Within GGA-PBEsol, a (100) film of Pb2Pd (approximately 14 Å thick, with Ge on the outermost Pb sites) is found to have a work function of 4.54 eV.
Within r²SCAN, Al5Ga2InAs8 in Cm is found to have an a of 26.54 Å, a length of lattice vector b of 4.051 Å and a c-axis lattice parameter of 7.021 Å.
Mo2NbSe6 in Cm was studied in optB88-vdW (remark: doubtful: it includes the strain energy of another functional's geometry), where its heat of formation equals -0.72 eV per atom.
In(Al) (4-fold site) in Al4PtCa in P2_1/m (1 in every 16 substituted) was studied in HSE (remark: doubtful: it includes the strain energy of another functional's geometry), where its substitution energy E_sub equals 0.70 eV.